formula; space group; system; method; remark; compression modulus [GPa]
In2WO6; I-42m; -; r2SCAN; -; 154
CuAl3P2S2; P-4m2; -; r2SCAN; -; 89
SnPtSSe3; Cm; -; PET-OMAD-S+D3(BJ) (machine-learned potential); doubtful: it relaxed to a cell whose proportions differ from the given one's by over 8%; 60
CaCu2Zn3O6; P31m; -; PBEsol; -; 130
FeCo4Ni2Pd; Pm; -; SevenNet-0 (machine-learned potential); -; 179
barium hexafluorosilicate; Fm-3m; -; PBEsol; -; 49
Ba2SrS3; P-3m1; -; r2SCAN; -; 47
CrTa4NbC6; P2/m; -; r2SCAN; -; 307
Lu2SbBi; R-3m; -; r2SCAN; -; 64
ordered AlTe0.5Se0.5; P-6m2; -; PET-OMat-S+D3(BJ) (machine-learned potential); -; 28
K5PdAgO2; P4/mmm; -; GAM; -; 19
Ag3Te6BrCl2; P1; -; PET-OMat-S (machine-learned potential); -; 29
Sr2Ca3Ni2; C2/m; fixed Sr2Ca3Pt2 cell; r2SCAN; -; 25
Pu2O2Se; P-3m1; -; MACE-MPA-0 (machine-learned potential); -; 106
ZrTa3O6; R-3; -; MACE-MPA-0 (machine-learned potential); -; 126
Zr3TiSb4; P3m1; -; PBEsol; -; 101